Simulation summary

Q: What does hybrid DFT (HSE06) give for SnPTe3 (Pc)?
A: The computed direct band gap is 1.22 eV, the computed band gap including spin-orbit coupling is 1.00 eV and the computed minimum vertical band gap in the presence of SOC is 1.09 eV.

Task: estimate the DFT (r2SCAN) result for Mg3Pd2Ga4 (C2/m).
Answer: avg. Bader charge (Mg) 1.57 e, avg. Bader charge (Pd) -1.52 e and avg. Bader charge (Ga) -0.42 e

Q: What does DFT (r2SCAN) give for La3Ni2B2N3 (I4/mmm)?
A: The shear modulus is 71.6 GPa, the elastic modulus (E) is 186 GPa, the Poisson coefficient is 0.30, the ρ is 7.06 g/cc, the bulk modulus B is 152 GPa and the universal elastic anisotropy (AU) is 0.02.
As measured, it has a density of 6.942 g/cm³ (tetragonal, calculated from X-ray cell).

Task: estimate the DFT (r2SCAN) result for Bi3SiO7 (P63).
Answer: bulk resistivity times mean free path along the axis where the product is largest 216 ×10⁻¹⁶ Ω m² and spin polarization of the current -95 %

Q: What does DFT (r2SCAN) give for TaVCrRu (P4mm)?
A: The second-order elastic constant C11 is 470 GPa, the second-order elastic constant C12 is 134 GPa, the second-order elastic constant C13 is 151 GPa, the second-order elastic constant C33 is 478 GPa, the second-order elastic constant C44 is 79.3 GPa and the second-order elastic constant C66 is 87.5 GPa.

Q: What does DFT (r2SCAN) give for double perovskite strontium yttrium ruthenate?
A: The second-order elastic constant C11 is 232 GPa, the second-order elastic constant C12 is 129 GPa, the second-order elastic constant C13 is 93.8 GPa, the second-order elastic constant C22 is 233 GPa, the second-order elastic constant C23 is 80.3 GPa and the second-order elastic constant C33 is 278 GPa.

Q: What does DFT (r2SCAN) give for NbNiB2 (Pnma)?
A: The Im ε_inter at ħω = 3 eV is 15 and the Im ε_inter at ħω = 5 eV is 12.

Task: estimate the r2SCAN+rVV10 result for NH4CuWSe4 (P1).
Answer: CBM effective mass 2.10 m_e